| compound | case | method | remark | E_B^F(Hf 4f, solid) − E_B^V(Hf 4f, HfF4 gas) [eV] |
|---|---|---|---|---|
| TiN(001)/m-HfO2(010)/TiN(001) (+7.5 O/nm²) | Hf atom (bonded to 6 O at 1.99 to 2.17 Å; 2.0 Å from the defect's centre; 3.1 Å into the monoclinic HfO2(010) from the electrode's outer plane) at an O vacancy (4.1 Å into the monoclinic HfO2(010) from the electrode's outer plane) in a stack | LAK ΔSCF on r²SCAN geometries | atoms' shifts narrowly missed their lab check; one small model of the interface; includes a wider rearrangement of the stack; atoms move off their sites; the defect has rebonded away from its first site; a lower structure may be missing; the oxide's binding energies are probably too high | -8.45 |